First-principles data

DFT (r2SCAN) run on cubic AlNi (Pm-3m), (100)-oriented surface, 17.2 Å slab, with a stepped cut in a cell of 2.86 × 5.72 Å, for the outermost Al atom (remark: r2SCAN probably overstates the clean faces' magnetism) finished: Bader charge = 1.14 e, shortest Al-Ni distance = 2.411 Å
DFT (r2SCAN) run on cubic CdTe (F-43m), (111)-oriented surface, 18.9 Å slab, with a stepped cut in a cell of 9.27 × 9.27 Å at 60°, on one of the slab's two faces, for the Cd atom 1.87 Å below the outermost atom (remark: may depend on the slab's thickness) finished: Bader charge = 0.66 e, shortest Cd-Te distance = 2.879 Å
DFT (r2SCAN) run on hexagonal MoP (P-6m2), (0001)-oriented surface, WC-type structure, 15.9 Å slab, with a stepped cut in a cell of 3.24 × 5.60 Å, for the outermost P atom finished: Bader charge = -0.56 e, shortest P-Mo distance = 2.394 Å
DFT (r2SCAN) run on orthorhombic NiSi (Pnma), (001)-oriented surface, MnP-type structure, axes b < a < c, 16.7 Å slab, cut between atomic planes 0.93 Å apart, with Si outermost on both sides, reconstructed in a cell of 5.11 × 6.69 Å, for the Ni atom 0.64 Å below the outermost atom finished: Bader charge = -0.62 e, shortest Ni-Si distance = 2.213 Å
DFT (r2SCAN) run on MgO (Fm-3m), (311) surface, 16.4 Å slab, with a stepped cut in a cell of 5.14 × 5.93 Å at 107°, for the Mg atom 1.06 Å below the outermost atom (remark: may depend on the slab's thickness) finished: Bader charge = 1.67 e, shortest Mg-O distance = 1.962 Å
DFT (r2SCAN) run on cubic Al2Pt (Fm-3m), (100)-oriented surface, fluorite-type structure, 17.7 Å slab, with a stepped cut in a cell of 4.17 × 8.34 Å, on one of the slab's two faces, for the Al atom 1.56 Å below the outermost atom finished: Bader charge = 1.80 e, shortest Al-Pt distance = 2.652 Å
DFT (r2SCAN) run on cubic NTi (Fm-3m), (111)-oriented surface, 17.1 Å slab, with a stepped cut in a cell of 5.98 × 5.98 Å at 60°, on one of the slab's two faces, for the outermost Ti atom (remark: r2SCAN probably overstates the clean faces' magnetism) finished: Bader charge = 1.69 e, shortest Ti-N distance = 1.861 Å
DFT (r2SCAN) run on cubic PbTe (Fm-3m), (110)-oriented surface, 16.2 Å slab, with a stepped cut in a cell of 6.54 × 9.24 Å, for the Pb atom 2.23 Å below the outermost atom finished: Bader charge = 0.74 e, shortest Pb-Te distance = 3.07 Å